Ti2Pt3Zn in C2/m was studied in DFT (r2SCAN), where its nearest neighbours (Pt–Zn) equals 2.71 Å and its nearest neighbours (Ti–Pt) equals 2.72 Å. C14H12Ag2N2O4 in C2/c was studied in r2SCAN+rVV10, where its nearest neighbours (C–H) equals 1.08 Å, its nearest neighbours (C–O) equals 1.26 Å, its nearest neighbours (C–N) equals 1.33 Å, its nearest neighbours (C–C) equals 1.38 Å and its nearest neighbours (Ag–O) equals 2.21 Å. Within DFT (r2SCAN), La2ScZn3 in P6_3/mmc is found to have a nearest neighbours (Zn–Zn) of 2.76 Å, a nearest neighbours (Sc–Zn) of 2.92 Å and a nearest neighbours (La–La) of 3.24 Å. C14H18Cu2N2O14 in P-1 was studied in r2SCAN+rVV10, where its nearest neighbours (H–O) equals 0.97 Å, its nearest neighbours (H–C) equals 1.08 Å, its nearest neighbours (C–O) equals 1.25 Å, its nearest neighbours (N–C) equals 1.33 Å, its nearest neighbours (C–C) equals 1.38 Å and its nearest neighbours (Cu–O) equals 1.94 Å. PdAu2Ga3 in Pmc2_1 was studied in DFT (r2SCAN), where its nearest neighbours (Au–Ga) equals 2.56 Å and its nearest neighbours (Pd–Ga) equals 2.60 Å. Zr2GaSi in P2_1/m was studied in DFT (r2SCAN), where its nearest neighbours (Ga–Si) equals 2.51 Å and its nearest neighbours (Zr–Si) equals 2.75 Å. Within DFT (r2SCAN), NaGd2CuS4 in Cmcm is found to have a nearest neighbours (Cu–S) of 2.32 Å, a nearest neighbours (Gd–S) of 2.73 Å and a nearest neighbours (Na–S) of 2.97 Å. Rb2KInSb2 in Ibam was studied in r2SCAN+rVV10, where its nearest neighbours (In–Sb) equals 2.92 Å, its nearest neighbours (K–Sb) equals 3.45 Å and its nearest neighbours (Rb–Sb) equals 3.65 Å. Within r2SCAN+rVV10, Rb4Ce3YSe8 in R-3m is found to have a nearest neighbours (Y–Se) of 2.91 Å, a nearest neighbours (Ce–Se) of 2.98 Å and a nearest neighbours (Rb–Se) of 3.42 Å. TiAu in P4/mmm was studied in DFT (r2SCAN), where its nearest neighbours (Ti–Au) equals 2.86 Å. Within DFT (r2SCAN), ScTaB4 in P6/mmm is found to have a nearest neighbours (B–B) of 1.78 Å, a nearest neighbours (Ta–B) of 2.45 Å and a nearest neighbours (Sc–B) of 2.50 Å. Ta8O13(SO4)8 in R-3 was studied in DFT (r2SCAN), where its nearest neighbours (S–O) equals 1.41 Å, its nearest neighbours (Ta–O) equals 1.88 Å and its nearest neighbours (O–O) equals 2.45 Å. Within DFT (r2SCAN), Ag7Au3Sn in P3m1 is found to have a nearest neighbours (Ag–Ag) of 2.85 Å, a nearest neighbours (Ag–Au) of 2.86 Å and a nearest neighbours (Au–Sn) of 2.87 Å. Li2YNpS4 in P2/m was studied in DFT (r2SCAN), where its nearest neighbours (Li–S) equals 2.73 Å, its nearest neighbours (Y–S) equals 2.74 Å and its nearest neighbours (Np–S) equals 2.80 Å. Ti2TaPd in P4/mmm was studied in DFT (r2SCAN), where its nearest neighbours (Ti–Pd) equals 2.76 Å and its nearest neighbours (Ti–Ta) equals 2.79 Å. La4BiSe2S in Imma was studied in r2SCAN+rVV10, where its nearest neighbours (La–Se) equals 3.00 Å, its nearest neighbours (La–S) equals 3.02 Å and its nearest neighbours (La–Bi) equals 3.18 Å.